Computed values

r2SCAN meta-GGA predicts that the (01-18) face of As6Ca3Cd6La3NaSe5 [No. 156] has a surface formation energy of 0.48 J/m².
r2SCAN meta-GGA gives the (131) surface of Zr6C2N [C2/m] a surface formation energy of 1.71 J/m².